Simulation summary

HISS predicts that an O vacancy near the polar 4H-SiC/SiO₂ interfaces (model 3) (5.3 Å into the amorphous SiO2 from interface 1, the Si face, (0001), of 4H-SiC against SiO2, at a site bonded to 2 Si) (remark: one site in one model; shallow levels aren't counted) has a stable charge with the Fermi level at the VBM of 4H-SiC of 2 e and a stable charge with the Fermi level at the CBM of 4H-SiC of 0.00 e.